Computed values

With GW (G0W0@PBE), we obtain for Mg2GeSiO6 (R3) (+1% biaxial strain in the (0001) plane) a calculated bandgap energy of 6.89 eV.